DFT results

HISS predicts that the (11-20) surface of Au2Nb (#191) (film thickness 9.2 Å) has a near-Fermi-level density of states (DOS, window half-width ≈ 0.2 eV) of 0.743 states/eV per atom.
PET-OMat-S (machine-learned potential) gives BiInAu2 (#187) an atomic volume of 24.9 A^3/atom.
r2SCAN+rVV10 gives Fe substituting for Si in orthorhombic SiS2 (Ibam) (1 in 16) a total spin moment m_s of the cell of 4 Bohr magnetons and a highest spin moment of any atom of 3.164 Bohr magnetons.
r2SCAN-L gives the (110) surface of TcRb2Cl2I4 (#12) (film thickness 18.3 Å) a theoretical VBM–CBM gap of 0.00 eV.